Formula & Space group & Case & Method & Remark & Result & expt. \\
\hline
orthorhombic BaNi$_3$O$_4$ & Cmmm & - & r2SCAN & doubtful: the run may have ended in a false, metastable or unconverged electronic or spin state & frequency of the lowest Γ-point optical mode (negative values denote imaginary frequencies) -83.56 cm-1 & - \\
orthorhombic S$_4$SeSn$_4$Sr & Imm2 & - & r2SCAN & - & average bond length from S to its 6 closest atoms 2.951 Å & - \\
Mg4SeTe3 & P-4m2 & - & PBEsol & without LO-TO splitting & ω$_{max}$(Γ) 290 cm-1 & - \\
Mn2CoSn & F-43m & +2% biaxial strain in the (111) plane, other dimensions held & r2SCAN & - & mean NN distance 2.671 Å; min. Sn–1NN distance 2.693 Å; maximum distance from Sn to its first-shell neighbors 2.732 Å & - \\
rhombohedral CaZrO$_3$ (calcium zirconate) & R-3 & - & r2SCAN+D3(BJ) & - & frequency of the lowest Γ-point optical mode (negative values denote imaginary frequencies) 164.2 cm-1; orientationally averaged electronic relative permittivity ε$_r$,∞ 3.826; direction-averaged n(0) 1.956; double refraction (n$_e$ − n$_o$) -0.130 & CaZrO3 (orthorhombic perovskite, Pnma): refractive index 2.05 (at 589 nm, least principal value) \\
hexagonal InRe & P6/mmm & - & HSE06 & - & ΔE$_f$ 0.4 eV per atom & - \\
ZrTi2Pt3Si3 & P3m1 & -1% biaxial strain in the (0001) plane & r2SCAN & - & strain perpendicular to the (0001) plane 0.809 % & - \\
trigonal BeMn$_2$O$_8$ & P-3m1 & - & r2SCAN+D3(BJ) & - & ΔE$_f$ -1.3 eV per atom & - \\
monoclinic Ag$_2$BaSe$_2$SiTe$_2$ & C2 & - & r2SCAN+D3(BJ)-ATM & - & atomic volume 29 Å³/atom & - \\
tetragonal GaGeMn & P4/nmm & -0.8% uniaxial strain along [100] & r2SCAN & - & density of states within about 0.2 eV of the Fermi energy 0.504 states/eV per atom; spin polarization near E$_F$ -21.46 %; largest single-site spin moment (m$_{max}$) 3.278 μB; E(ε) − E(0) 0.190 meV per atom; uniaxial stress σ (positive in tension) -0.635 GPa & unstrained GaGeMn (Cu2Sb type, P4/nmm): ordered moment 1.66 μB (for Mn, M(I) site) \\
monoclinic Ba$_2$Ca$_2$GeSiTe$_8$ & Pm & - & GAM & - & hole eff. mass (directional harmonic avg.) 0.508 m0 & - \\
orthorhombic AuInNiPd & Pmmm & -3% biaxial strain in the (001) plane, other dimensions held & PBEsol & - & density of states within about 0.2 eV of the Fermi energy 0.261 states/eV per atom; E(ε) − E(0) 35.51 meV per atom; mean biaxial stress (tension positive) -13.52 GPa & - \\